{"formula": "InGa3Se4", "sg": "Cm", "xc": "r2SCAN+D3(BJ)", "ΔHf [eV/atom]": -0.66}
{"formula": "TaMoN2 (10-10) surface", "sg": "P-3m1", "case": "4.9 Å film", "xc": "DFT (PBE)", "remark": "doubtful: it includes the strain energy of another functional's geometry", "surface formation energy [J/m^2]": 1.91}
{"formula": "Sc2InN3 (110) surface", "sg": "I4/mmm", "case": "6.7 Å film", "xc": "r2SCAN meta-GGA", "ionization energy [eV]": 4.13}
{"formula": "SnGeS2Se2", "case": "sheet", "xc": "revPBE+D3", "remark": "doubtful", "ionization energy [eV]": 5.91}